Task: estimate the rev-vdW-DF2//r²SCAN+rVV10 result for the reaction [C2H5O]* + MoCl5 → Cl* + [C2H5O]MoCl4 at a full inhibitor layer of ethanol (bound by EtOH + OH* → C2H5O* + H2O; 5.6 per nm²) on model native oxide of Cu: Cu2O(100), bridging OH coverage 5.6 per nm² (1.43 nm² cell) (remark: not checked against measurements; from a constrained structure, not a true saddle).
Answer: apparent activation energy relative to the separated reactants 0.28 eV